DFT results

Within r2SCAN meta-GGA, Cu3Ir2Ru3 (P-6m2, #187) (1 + 1 superlattice) is found to have a calculated band gap of 0.00 eV.
Within DFT (PBEsol), C2Ge6PbSi (Pmm2, #25) (2 + 2 superlattice) is found to have a volume of 18.2 Å³/atom.
Within PET-MAD-S 1.6 (machine-learned potential), GeMo2NbSiZr (Pm, #6) (1 + 1 superlattice) is found to have a bulk modulus of 166 GPa.
Cu2KNaTe2 (P-3m1, #164) was studied in r2SCAN meta-GGA, where its hole mass (harmonic mean over directions) equals 0.225 m_e, its shear modulus (Hill average) equals 21.11 GPa, its Young's modulus (Hill average) equals 52.62 GPa, its elastic constant C11 equals 101.9 GPa, its elastic constant C12 equals 37.25 GPa and its elastic constant C13 equals 13.08 GPa.
Within r2SCAN meta-GGA, InVO4 (indium orthovanadate) (I41/a, #88) is found to have an onset of strong absorption (10 per μm) of 3.201 eV, a refractive index at 589 nm of 2.621 and a refractive index at 193 nm of 2.511.
Within DFT-LDA, InSnTi6 (Pmm2, #25) (1 + 1 superlattice) is found to have a density of states within about 0.4 eV of the Fermi level of 1.162 states/eV per atom.
Within r2SCAN meta-GGA, NaAgCdSeS (P3m1) (3 + 3 superlattice) is found to have a formation energy of -0.73 eV/atom.
Within DFT (PBEsol), TaMn2B (Cmcm) is found to have a calculated band gap of 0.00 eV.